Simulation summary

When the point defect K$_\text{Ba}$ in tetragonal BTO (space group P4mm, tetragonal) is calculated with DD-RSH-CAM (remark: the perfect host is probably unstable at 0 K; this charge state isn't settled), the nearest-neighbour distance d$_{NN}$ of K (neighbour: O), charge +1 is 2.48 Å, the off-center displacement of K (charge state +1) is 0.17 Å, the nearest-neighbour distance d$_{NN}$ of K (neighbour: O), charge -1 is 2.80 Å and the off-center displacement of K (charge state -1) is 0.03 Å.
When Ta on Ti's site in alpha-Ti (space group P63/mmc) is calculated with RPBE (remark: the same calculation in PBEsol missed its lab check), the algebraically smallest eigenvalue of P$_{ij}$, the elastic dipole tensor (positive if the crystal expands) is 0.3 eV, the middle principal value of the elastic dipole tensor P$_{ij}$ (positive = expands the crystal) is 0.3 eV and the P$_1$ (elastic dipole principal values ordered P$_1$ ≥ P$_2$ ≥ P$_3$, positive for dilatation of the crystal) is 1.4 eV.
We ran r2SCAN ΔSCF on r2SCAN+rVV10 geometries on a C atom (in C8H21HfN2O; bonded to 3 H and C; one of 4 alike) of the adsorbed product of the step O-Hf(NEt2)3* + H2O → O-Hf(NEt2)2(OH)* + HNEt2 (earlier: Hf(NEt2)4 binds at O-H and loses NEt2 as HNEt2) on α-cristobalite SiO$_2$(101) surface with 4.9 single silanol groups per nm² (coverage = 0.61/nm2) (remark: not checked against measurements; the product may have lower forms) and found that its core-level C 1s binding-energy shift (relative to C bonded to 3 H and C in gaseous Hf(NEt2)4) is -0.03 eV, its initial-state part of the C 1s shift (relative to C bonded to 3 H and C in gaseous Hf(NEt2)4) is 0.29 eV and its final-state (screening) part of the C 1s shift (relative to C bonded to 3 H and C in gaseous Hf(NEt2)4) is -0.32 eV.
We ran PBEsol ΔSCF on HSE06 geometries on an N atom (bonded to 3 Si at 1.65 to 1.71 Å; 4.5 Å into the amorphous Si3N4 from the interface) in a stack of non-crystalline Al$_2$O$_3$ layer over a non-crystalline Si$_3$N$_4$ underlayer (remark: atoms' shifts narrowly missed their lab check; one small model of the interface) and found that its N 1s core-electron binding energy shift (ΔCEBE), with the a-Si$_3$N$_4$ interior average set to zero is -0.69 eV, its N 1s binding-energy shift in the initial-state approximation, referenced to the mean line inside the amorphous Si$_3$N$_4$ layer is -0.81 eV and its final-state contribution to the N 1s core-level shift relative to the mean line inside the amorphous Si$_3$N$_4$ is 0.12 eV.
When the point defect S$_\text{Si}$ in 4H-silicon carbide (space group P6$_3$mc, hexagonal) (Si(k) site, total magnetization 1 μ_B (q = +1) and 0 μ_B (q = 0)) is calculated with DD-r2SCAN + one-dimensional multiphonon theory with HSE06 coupling (remark: the same atoms are lower as another defect; from an extrapolated curve; other routes probably dominate; such values missed their lab check badly, and real capture can be far faster), the direct multiphonon electron capture cross-section at room temperature, charge state +1 is 5.5e-17 cm².
We ran r2SCAN + Landauer transport on the bcc-Mo asymmetric 52.2° Σ75 (3 -4 0)/(2 -11 10) grain boundary with O impurities (lowest-energy configuration found, 5.37 solute atoms/nm²) (remark: this method missed its lab check on pure metals' clean boundaries; a lower structure may exist) and found that its segregation-induced change in GB specific resistance is 0.262 fΩ m², its ASR (area-specific resistance) is 1.21 fΩ m², its mean electron reflection probability for incidence from the (3 -4 0) grain is 59.0 %, its mean electron reflection probability for incidence from the (2 -11 10) grain is 58.4 % and its Landauer conductance per unit cross-sectional area is 0.4865 ×10¹⁵ S/m².
We ran HSE on wurtzite AlN with Mg on 8.33% of the cation sites and V on 4.17% of the cation sites (stress-free, one quasi-random Al42Mg4V2N48 cell, single domain) (remark: not checked against measurements) and found that its e33 is 1.55 C m⁻², its e31 is -0.57 C m⁻², its e15 is -0.28 C m⁻² and its e$_{31}$,eff of a substrate-clamped thin film is -1.08 C m⁻².
We ran PBE0-D3(BJ) on gaseous Zr(NHtBu)(NMe2)3 and found that its dipole moment is 0.34 D, its HOMO level is -5.68 eV, its theoretical E$_{LUMO}$ − E$_{HOMO}$ is 5.35 eV, its ZPE is 999.5 kJ/mol, its entropy at 298 K and standard pressure is 669 J/(mol K) and its strongest IR band position (harmonic) is 2958 1/cm.
We ran r2SCAN+rVV10 on a 5-layer stack of WSe2 in AbA CaC BcB CbC BaB stacking (sites lettered from the bottom, anions in capitals) and found that its lattice constant (fixed at the monolayer value) is 3.303 Å.
When the reaction [C6H4N3]* + MoO2Cl2 → Cl* + [C6H4N3]MoO2Cl* at a full inhibitor layer of benzotriazole (bound by benzotriazole → C6H4N3* + ½ H2; 5.0 per nm²), less one molecule per cell, on clean TiN(100) surface (in-plane cell area 1.78 nm²) is calculated with r2SCAN+rVV10 (remark: an unconfirmed saddle), the partial charge of the reacting Ti atom at the transition state from Bader analysis is 1.97 e, the partial charge of the reacting N atom at the transition state from Bader analysis is -0.27 e, the partial charge of the reacting Mo atom at the transition state from Bader analysis is 1.94 e and the partial charge of the reacting Cl atom at the transition state from Bader analysis is -0.61 e.
When the reaction IrH(PF3)4(g) + CH3OH(g) + 7/4 O2(g) → Ir(s) + 4 PF3(g) + CO2(g) + 5/2 H2O(g) is calculated with optB88-vdW//rev-vdW-DF2 (remark: this method missed its lab check, putting depositions too far uphill), the electronic reaction energy ΔE$_r$ is -5.64 eV, the free energy of reaction, ΔG$_r$, at 200 °C and a partial pressure of 1 bar for each gas is -8.55 eV, the free energy of reaction, ΔG$_r$, at 300 °C and a partial pressure of 1 bar for each gas is -9.11 eV and the free energy of reaction, ΔG$_r$, at 400 °C and a partial pressure of 1 bar for each gas is -9.67 eV.
We ran HSE06 on r2SCAN geometries on an O atom (neighbours Zn at 1.91 Å (which has 4 O), Zn at 1.97 Å (4 O), Zn at 2.01 Å (5 O), In at 2.30 Å (6 O); 2.37 Å from the defect) with the most spin in its sphere at interstitial H (charge 0; as H on metal; nearest metals Zn at 1.6 Å, Zn at 1.8 Å, Zn at 2.4 Å, Zn at 3.2 Å and Zn at 3.3 Å) in amorphous phase of In-Ga-Zn-O with 5:1:6 cation stoichiometry (remark: a learned potential made the glass; the structure isn't a minimum in HSE06; this form is never the stable one in HSE06) and found that its N$_s$↑ − N$_s$↓ in the atom's PAW sphere is 0.006 electrons and its p-electron spin moment of the atom within its PAW sphere is 0.261 electrons.
When Ti-doped InGaZnO$_4$ (R3m, 25% of In sites substituted, 3.1×10²¹ cm⁻³) (Ga and Zn ordered into separate layers, periodic impurities in the neutral charge state, lattice vectors from r2SCAN before doping, SOC off) is calculated with TASK on r2SCAN geometries (remark: not checked against measurements; dopant states pin the Fermi level, so the carrier count is an estimate), the ΔE$_{VBM}$ (doped minus undoped, host cores aligned) is 0.008 eV, the VBM spectral weight is 98 %, the Ti character at the top of the valence band is 0.1 %, the valence band edge spin splitting (minority minus majority) is 0.000 eV, the CBM shift upon doping, with host-core alignment is 0.230 eV and the unfolded weight at the conduction band edge E$_c$ is 73 %.
We ran HSE on the point defect N$_\text{i}$ in IGZO (InGaZnO$_4$) (space group P2/m, monoclinic) (no cation disorder, lowest-energy defect geometry at each charge) (remark: the supercell may bias an open shell's anisotropy; not checked against measurements) and found that its change in defect formation energy at -1.5% volumetric strain under hydrostatic deformation, charge state 0 is 201 meV, its change in defect formation energy at +1.5% volumetric strain under hydrostatic deformation, charge state 0 is -194 meV, its ΔE$_{form}$ (-2% biaxial strain, (001) plane, q = 0) is 61 meV, its ΔE$_{form}$ (+2% biaxial strain, (001) plane, q = 0) is -36 meV, its ΔE$_f$ (q = 0) at -1% strain under uniaxial stress along [100] is 27 meV and its ΔE$_f$ (q = 0) at +1% strain under uniaxial stress along [100] is -26 meV.
We ran PBE0-D3(BJ)/SMD//B3LYP-D4 on the aqueous cleavage of the Ge-H bond of GeH(GeH3)2-H (a cluster model of germanium) by water (helped by NH3) (with 3 extra water molecules treated explicitly, 1 mol L⁻¹ etchant, direct pathway involving no adduct) (remark: this method missed its lab check; the change with temperature is unreliable; ωB97M-V's barriers for Ge and SiGe are far above those from measured etch rates) and found that its common logarithm of the transition-state theory (TST) rate per bond per second in 1 molar etchant at 80 °C is -8.9.
When a Si dangling bond (backed by three C) near the interface of SiO2 on 4H-SiC(1-100) (0.4 Å into the 4H-SiC from interface 2) is calculated with HSE (remark: one site in one model), the total spin magnetization in charge state -1 is 0.00 Bohr magnetons, the shortest bond length of the Si atom, to C, charge state -1 is 1.936 Å and the intrinsic atomic orbital (IAO) partial charge of Si in charge state -1 is 0.33 e.
We ran HSE06 on r2SCAN geometries on an O atom (bonded to 1 In and 3 Zn at 1.95 to 2.28 Å) in a-InZnO (In:Zn = 1:1) (undefected host, quenched structure no. 4) (remark: such values missed their lab check; a learned potential made the glass) and found that its oxygen-17 quadrupolar coupling C_Q is -2.34 MHz.
When the (122) twin boundary in MnP-type NiSi is calculated with r²SCAN, the d$_{min}$(Ni-Ni) is 2.38 Å, the minimum Ni–Si separation is 2.20 Å and the d$_{min}$(Si-Si) is 2.53 Å.
We ran r²SCAN on the Y–vacancy pair moving on the Al sublattice in aluminum nitride (AlN) (path: the lowest for long-range travel within one plane, charge -3) (remark: a rival form or path lies close; not checked against measurements) and found that its migration volume (positive if pressure raises the barrier) is -0.2 Å3, its ∂E$_m$/∂ε$_{biax}$ in the (001) plane, tensile strain positive is 205 meV/%, its minimum strain derivative of the migration barrier over orientations, uniaxial stress along [100] (tensile strain positive) is 7 meV/% and its (∂E$_m$/∂ε)_max over orientations, uniaxial stress along [100], tension positive is 180 meV/%.
When PtSbSe (space group P2$_1$3, cubic) (r2SCAN-optimized geometry) is calculated with PBEsol + Boltzmann transport with a constant mean free path (remark: the same calculation in r2SCAN missed its lab check; the mean Hall coefficient's sign depends on the scattering that is assumed), the ordinary low-field Hall coefficient R$_H$ at 295 K (negative for electrons) is 1.69 ×10⁻¹⁰ m³/C.
We ran r2SCAN-D4//PBE0-D3(BJ) on the gas-phase reaction CH2CHCHCH2 → CH2CHCCH + H2 (remark: not checked against measurements) and found that its reaction enthalpy Δ$_r$H at T = 298 K is 191.1 kJ/mol.
We ran ωB97X-D3(BJ) on gaseous Si(CH2Ph)F3⁻ (doublet, anion of: (benzyl)trifluorosilane) (remark: the ion is at best metastable) and found that its minimum F atomic spin population (Hirshfeld) is 0.02 and its maximum Hirshfeld N$_α$ − N$_β$ on one F atom is 0.10.
When the reaction Mo(OH)* → Mo* + OH* on Mo/N-terminated β-Mo2N(001) is calculated with optB88-vdW//rev-vdW-DF2 (remark: the same calculation in rev-vdW-DF2 missed its lab check), the activation energy from the adsorbed reactant is 0.90 eV.
When the gas-phase oxidative addition IrCp(CO) + CH4 → IrH(CH3)Cp(CO) is calculated with PBE0-D3(BJ)//ωB97X-D3(BJ) (remark: the same calculation in ωB97M-V missed its lab check on activation energies; strong spin-orbit coupling is left out), the TS enthalpy relative to isolated reactants (triplet surface, T = 298 K) is 132.0 kJ/mol.